DFT results

We ran r²SCAN on an O atom (neighbours Zn at 1.89 Å (which has 4 O), Zn at 1.91 Å (3 O), In at 2.07 Å (5 O); 2.46 Å from the defect) at an O vacancy (charge 0; the missing O was bonded to 1 In, 1 Ga and 1 Zn; nearest metals In at 1.4 Å, Ga at 1.6 Å, Zn at 2.3 Å, Zn at 2.8 Å and Zn at 3.0 Å) in amorphous InGaZnO4 (remark: not checked against measurements; a learned potential made the glass; with the core hole its sign may differ) and found that its initial-state O 1s core-level shift (CLS) from the mean O binding energy in the defect-free film is 0.04 eV and its defect-induced initial-state shift in the O 1s binding energy of the same atom is 0.78 eV.